DFT-r2SCAN predicts that a rhombohedral LaNaTe2(10-10) slab (R-3m, no. 166) (7.9 Å thin film) has an electron affinity of 3.58 eV.
DFT-PBEsol predicts that an orthorhombic Pt2CoFe(110) slab (Pmmm, no. 47) (8.7 Å thin film) has a mean distance to the nearest neighbour of 2.564 Å, a distance between the film's outermost nuclei of 6.462 Å and a shortest distance between two atoms of 2.506 Å.
r²SCAN+rVV10 predicts that B substituting for C (next to 6 Mo) in NbMo3C2N2 (P3m1) (1 in 8) has a density of states within about 0.4 eV of the Fermi level of 0.291 states/eV per atom.
r²SCAN+D3(BJ)-ATM gives a trigonal ordered Ge0.5SiSn0.5C(11-20) slab (P3m1, no. 156) (5.3 Å thin film) a surface energy of 1.28 J/m2.
DFT-PBE gives Cs4Ag3AuO4 (Fmm2) (remark: doubtful) a hole mass (harmonic mean over directions) of 2.784 m_e.
PBE0+D3(BJ)-ATM predicts that a trigonal ordered ZnSe0.5S0.5(11-20) slab (P3m1, no. 156) (7.8 Å thin film) has a calculated band gap of 4.15 eV.
optB88-vdW gives the (100) facet of umangite (Cu3Se2) (12.8 Å thin film) (remark: doubtful: it includes the strain energy of another functional's geometry) a surface energy of 1.10 J/m2.
PET-OMat-S (machine-learned potential) predicts that monoclinic IrTiSi2 (P21/m, no. 11) has a volume of 14.4 Å³/atom.
DFT-PBE gives tetragonal ZrHfCN (P4/mmm, no. 123) a lattice constant a of 3.270 Å, a lattice constant c of 4.618 Å, a density of 9.944 g/cm³, a mean distance to the nearest neighbour of 2.309 Å and a shortest distance between two atoms of 2.309 Å.
DFT-PBE predicts that the (001) surface of GdN (Fm-3m) (19.7 Å film) has a largest spin moment on one atom of 6.943 μB.
MS2 gives YScTaNbO8 (P2) (remark: doubtful: it includes the strain energy of another functional's geometry) an energy of formation of -3.24 eV/atom.
HSE06@PBE predicts that monoclinic ordered WSe1.5S0.5 (Cm, no. 8) has a calculated band gap of 1.31 eV.
DFT-PBEsol predicts that the (100) surface of ZrPtGe2 (Pmn21) (4.1 Å film) has a surface energy of 1.30 J/m2.
optB88-vdW gives monoclinic Nb5TaAsP5 (Cm, no. 8) a calculated gap between filled and empty levels of 0.000 eV.
revPBE gives monoclinic Ga2In2AsN3 (Pm, no. 6) (remark: doubtful: it includes the strain energy of another functional's geometry) an energy of formation of 0.06 eV/atom.
DFT-r2SCAN gives V_{C}^{0} (next to 3 Ta and 3 Zr) in trigonal Ta2ZrC3 (P-3m1, no. 164) (supercell of 24 atoms) a density of states within about 0.4 eV of the Fermi level of 0.291 states/eV per atom.